Computed values

* Ti6CN2 (P42/mnm): PBEsol+DMFT at 600 K with a fixed double counting, paramagnetic paramagnet's gap by DMFT 0.0 eV, mass enhancement by DMFT 1.17, electronic heat capacity coefficient γ by DMFT, per formula unit 11.9 mJ/(mol K²), instantaneous local moment by DMFT 1.572 μB, lasting local moment by DMFT 0.09 μB